First-principles data

## the gas-phase dissociation BI2 → BI + I
B2GP-PLYP-D3(BJ)//ωB97X-D3(BJ) results
remark: not checked against measurements
bond cleavage energy at 0 K: 2.25 eV

## bare α-quartz SiO2(0001), closed by siloxane bridges, band of the Hf-O stretch of O bonded to Hf and Si (mixed with the Si-O stretch of O bonded to Hf and Si; one mode per cell) at the reacting site after the step Hf(NEtMe)4 → Hf(NEtMe)3* + NEtMe*, 1.4 nm² cell
r2SCAN+rVV10 results
remark: such values missed their lab check in r2SCAN+rVV10; the product may have lower forms
harmonic vibrational frequency: 924 cm^-1
harmonic wavenumber ν̃ of the deuterated analogue (D instead of H): 925 cm^-1

## low-density a-InGaZnO₄ (ρ = 5.53 g/cm³), In atom (with a share of the trapped electrons; neighbours O at 2.10, 2.18, 2.34 and 2.35 Å; nearest metal In at 3.03 Å; 3.65 Å from the defect) at interstitial H (charge -1; as a hydroxyl; nearest metals Ga at 2.4 Å, In at 2.8 Å, In at 2.8 Å, Ga at 2.9 Å and Zn at 2.9 Å)
HSE06 ΔSCF on r2SCAN geometries results
remark: not checked against measurements; a learned potential made the glass; it may ionize in a larger cell; metals trap two of the electrons, and in HSE06 such forms are almost never as stable as charge +1; includes a lasting rearrangement of the glass; without the cell's charged background, about 0.2 eV higher per unit of positive charge
In 3d XPS binding energy shift vs. the mean over In atoms in the defect-free film: -0.48 eV

## perovskite SrTiO3 with 1 Y for Ti and 1 F for O in 4 formula units, lowest arrangement found, stress-free, space group P1, pseudocubic axes a ≤ b ≤ c
LDA results
remark: the same calculation in PBEsol on the r2SCAN+rVV10 structure missed its lab check
optical dielectric constant along the a axis: 5.25
ε_∞ along b: 4.80
ε_∞ (E ∥ c): 5.00